DFT results

r²SCAN+rVV10 gives ZrNb3Se8 (R-3m, #166) ((0001) biaxial strain, ε = +1.2%) a density of states within about 0.4 eV of the Fermi energy of 0.535 states/eV per atom, a strain energy of 3.076 meV/atom and a mean in-plane stress (negative in compression) of 1.782 GPa.

rMS-RPBEl predicts that In2Au4SbBi (Fmmm, #69) has a density of states within about 0.4 eV of the Fermi energy of 0.374 states/eV per atom.

HISS predicts that Y6Au4AlGa (Cmmm, #65) has a density of states within about 0.4 eV of the Fermi energy of 0.391 states/eV per atom.

optB88-vdW predicts that Sr2NiTaO6 (Fm-3m) (no spin) has a density of states within about 0.4 eV of the Fermi energy of 0.301 states/eV per atom and an energy with respect to the ferromagnetically initialized state of 134.0 meV per Ni atom.

TM gives HfNb3Pt8 (Immm) a density of states within about 0.4 eV of the Fermi energy of 0.409 states/eV per atom.

HSE03 predicts that AuCu3-type PuAl3 (remark: doubtful: the cells may be in different spin or electronic states, so their differences needn't come from the stated change) has a density of states within about 0.4 eV of the Fermi energy of 0.585 states/eV per atom.

DFT (PBEsol) gives Ru2SiGe (P3m1, #156) (remark: doubtful) a density of states within about 0.4 eV of the Fermi energy of 0.220 states/eV per atom.

DFT (PBEsol) predicts that Fe5B2Pb (I4/mcm, #140) has a density of states within about 0.4 eV of the Fermi energy of 0.891 states/eV per atom, a spin polarization near E_F of -41.88 % and a largest atomic spin magnetic moment of 1.891 μ_B.

DFT (PBEsol) predicts that Zr5Ge3 (P6_3/mcm, #193) ((0001) biaxial strain, ε = -1%) has a density of states within about 0.4 eV of the Fermi energy of 0.542 states/eV per atom, a strain energy of 4.304 meV/atom and a mean in-plane stress (negative in compression) of -3.485 GPa.

DFT (LDA) predicts that MgCoNi3O8 (R-3m, #166) ((11-20) biaxial strain, ε = -3%) has a density of states within about 0.4 eV of the Fermi energy of 0.642 states/eV per atom.

DFT (r2SCAN) gives HfZr3P4 (P-3m1) (+3.38% shear strain between [11-20] and [1-100]) a density of states within about 0.4 eV of the Fermi energy of 0.294 states/eV per atom, a strain energy of 4.415 meV/atom and a shear stress of 2.268 GPa.

GAM gives M-EuTaO4 a density of states within about 0.4 eV of the Fermi energy of 1.103 states/eV per atom, a spin polarization near E_F of 96.21 % and a largest atomic spin magnetic moment of 6.243 μ_B.

rev-vdW-DF2 gives In5BiTe9 (Cm) (remark: doubtful: this method may have relaxed the cell to another structure than the given one) a density of states within about 0.4 eV of the Fermi energy of 0.343 states/eV per atom.

DFT (r2SCAN) predicts that CsRbAg2Br6 (I-4m2) (remark: doubtful: the cells may differ in a second way, such as a distortion that only some of them made, so their differences needn't come from the stated change) has a density of states within about 0.4 eV of the Fermi energy of 0.246 states/eV per atom.

DFT (r2SCAN) gives Sr4Sc2C (I4_1/amd, #141) (remark: doubtful: a missing or small moment may come from starting with too little spin, or none) a density of states within about 0.4 eV of the Fermi energy of 1.892 states/eV per atom.

DFT (r2SCAN) gives Ga5AlN2As4 (Cm, #8) (ε = +3% along [001], all other strain components zero) a density of states within about 0.4 eV of the Fermi energy of 0.029 states/eV per atom, a strain energy of 9.272 meV/atom and a σ_uniaxial (tensile > 0) of 5.199 GPa.

TM gives Zr3S2Se2Te2 (P-3m1, #164) (P-3m1 ordering, 17% unlike pairs) a density of states within about 0.4 eV of the Fermi energy of 0.281 states/eV per atom.

TM predicts that FeNi2B (Pnma, #62) has a density of states within about 0.4 eV of the Fermi energy of 0.706 states/eV per atom, a spin polarization near E_F of -46.23 % and a largest atomic spin magnetic moment of 2.425 μ_B.

M06-SX predicts that Mo6Al7 (R-3m, #166) has a density of states within about 0.4 eV of the Fermi energy of 0.372 states/eV per atom.

MGGAC predicts that TiCoSi (Pnma, #62) has a density of states within about 0.4 eV of the Fermi energy of 0.697 states/eV per atom.

DFT (PBEsol) gives Co6Cu3AlIn2 (C2/m, #12) a density of states within about 0.4 eV of the Fermi energy of 1.131 states/eV per atom, a spin polarization near E_F of -68.52 %, a shear modulus (VRH average) of 63.00 GPa, a Hill Young's modulus E_H of 167.5 GPa, a largest atomic spin magnetic moment of 1.323 μ_B and a VRH Poisson's ratio of 0.330.

WC gives La4CuO7 (C2/m, #12) (uniaxial [100] strain of +0.8%) a density of states within about 0.4 eV of the Fermi energy of 0.064 states/eV per atom.

DFT (PBEsol) predicts that Nb4WMo3 (P4/mmm, #123) has a density of states within about 0.4 eV of the Fermi energy of 0.676 states/eV per atom.

DFT (PBEsol) gives LuV4Cu3O12 (Im-3, #204) a density of states within about 0.4 eV of the Fermi energy of 0.386 states/eV per atom, a spin polarization near E_F of 15.87 % and a largest atomic spin magnetic moment of 0.196 μ_B.

HISS predicts that La10Ag8LiZn (I4/mmm, #139) has a density of states within about 0.4 eV of the Fermi energy of 0.754 states/eV per atom.

MVS gives Ta2CrPd9 (P4/mmm) a density of states within about 0.4 eV of the Fermi energy of 0.443 states/eV per atom, a spin polarization near E_F of 46.45 % and a largest atomic spin magnetic moment of 3.881 μ_B.

DFT (PBEsol) predicts that MoIr (Pnma, #62) has a density of states within about 0.4 eV of the Fermi energy of 0.773 states/eV per atom.

MS-PBEl predicts that La3MnFeSb3O14 (R-3m, #166) has a density of states within about 0.4 eV of the Fermi energy of 0.168 states/eV per atom, a spin polarization near E_F of -53.08 % and a largest atomic spin magnetic moment of 4.523 μ_B.

SCAN predicts that Nb3WFe2 (P4/mmm) (spins alternating (110) planes) has a density of states within about 0.4 eV of the Fermi energy of 0.874 states/eV per atom and a largest atomic spin magnetic moment of 1.573 μ_B.

DFT (PBEsol) gives Ba2ZrBiO6 (P2_1/c, #14) a density of states within about 0.4 eV of the Fermi energy of 0.198 states/eV per atom.

EV93 gives Zr2WTi2C5 (R3m, #160) (R3m ordering, 12% unlike pairs) a density of states within about 0.4 eV of the Fermi energy of 0.229 states/eV per atom.

BEEF-vdW gives Sc8AsPBi6 (Immm) (-1% biaxial strain in the (100) plane) a density of states within about 0.4 eV of the Fermi energy of 0.295 states/eV per atom, a strain energy of 1.914 meV/atom and a mean in-plane stress (negative in compression) of -1.185 GPa.